| Compound | Symmetry | Case | Functional | Result |
|---|---|---|---|---|
| Rb2Mn3Te4 | Ibam | compare: mixture | DFT (LDA) | volume in the local-density approximation 28.28 A^3/atom; formation energy in the local density approximation -0.358 eV atom⁻¹; maximum local magnetic moment (LDA) 3.61 μ_B |
| Au4Pt5 | I4/mmm, #139 | - | Ziman's formula (on r2SCAN's electron-phonon coupling, with PBEsol's spin-orbit correction) | relative increase in electron-phonon resistivity with temperature at room temperature in r²SCAN (spin-orbit correction included, if any) 0.345 % per K |